First-principles data

| compound | space group | case | theory | remark | result |
|---|---|---|---|---|---|
| rhombohedral tin germanide (SnGe) | R$\bar{3}$m, rhombohedral | biaxially strained by +2% in the (0001) plane | GAM | - | volume 33.4 Å3/atom |
| monoclinic Mg$_{2}$Zn$_{3}$S$_{3}$Se$_{2}$ | Cm, monoclinic | - | BLYP | - | formation energy referenced to the Cm phases of Zn$_{5}$S$_{3}$Se$_{2}$ and Mg$_{5}$S$_{3}$Se$_{2}$ 17.77 meV/atom |
| tetragonal Cu$_{2}$HgSiSe$_{4}$ | I$\bar{4}$2m, tetragonal | biaxially strained by -3% in the (001) plane | OFR2 | - | strain energy per atom 9.151 meV/atom; mean in-plane stress σ$_{∥}$ (positive = tensile) -2.298 GPa |
| monoclinic Sr$_{4}$Sn$_{2}$TeSe$_{5}$ | C2/m, monoclinic | - | DFT (r2SCAN) | without LO-TO splitting | highest Γ-point phonon frequency 178 cm^-1 |